{"formula": "trigonal Ge₂O₅SnZn", "sg": "P3m1", "xc": "r2SCAN+rVV10", "V/N [Å3/atom]": 14.6}